freestanding Al2O3 thin film with (100) surfaces and 6 cation layers derived from the bulk θ structure (C2/m), indexed on a 11.8 × 2.9 × 5.6 Å cell, 2×1 cell, with 2 HCl taken up on each face per 33 Å² cell; one-shot HSE06 on r2SCAN+rVV10 orbitals and geometries (remark: not checked against measurements; some molecules are loosely bound and turn easily; sensitive to the arrangement of H; the k-mesh can miss a band edge); mean IE of the two faces: 9.01 eV; EA (average of both surfaces): 3.38 eV; calculated bandgap energy (counting any surface states): 5.62 eV